Calculated properties

Q: What does DFT-PBEsol give for the neutral Va_Sc defect in hexagonal ScTaInC (No. 187) (32-atom host supercell)?
A: The average outward displacement of the defect's nearest neighbors is 0.085 angstrom and the displacement d_max of the most displaced host atom is 0.088 angstrom.

Q: What does DFT-PBE give for the neutral Be_Si defect in trigonal Be₂YNbSi₂ (No. 164) (24-atom host supercell)?
A: The average outward displacement of the defect's nearest neighbors is -0.067 angstrom and the displacement d_max of the most displaced host atom is 0.070 angstrom.

Q: What does DFT-PBE give for the neutral Va_O defect (site 1 of 4) in tetragonal ordered LuSi₂Ta₀.₅Nb₀.₅O₈ (No. 115) (24-atom host supercell)?
A: The average outward displacement of the defect's nearest neighbors is -0.222 angstrom and the displacement d_max of the most displaced host atom is 0.227 angstrom.

Task: estimate the DFT-PBE result for a neutral Si vacancy (site 5 of 14) in SnSi7 (Pm) (32-atom cell).
Answer: average outward displacement of the defect's nearest neighbors -0.491 angstrom and displacement d_max of the most displaced host atom 2.276 angstrom

Task: estimate the DFT-PBE result for a neutral Ga vacancy in Ti2GaAl (Cmmm) (32-atom cell).
Answer: average outward displacement of the defect's nearest neighbors -0.007 angstrom and displacement d_max of the most displaced host atom 0.049 angstrom

Task: estimate the DFT-PBEsol result for a neutral O vacancy in CuO (P42/mmc) (32-atom cell).
Answer: average outward displacement of the defect's nearest neighbors -0.156 angstrom and displacement d_max of the most displaced host atom 0.159 angstrom

Q: What does DFT-PBE give for a neutral Te vacancy (6-fold site) in GeSb4Te4 (P-3m1) (36-atom cell)?
A: The average outward displacement of the defect's nearest neighbors is -0.038 angstrom and the displacement d_max of the most displaced host atom is 0.198 angstrom.

Task: estimate the PBE+D3(BJ) result for the neutral Va_S defect in hexagonal ordered In₀.₅Ga₀.₅S₀.₅Se₀.₅ (No. 187) (32-atom host supercell).
Answer: average outward displacement of the defect's nearest neighbors -0.116 angstrom and displacement d_max of the most displaced host atom 0.118 angstrom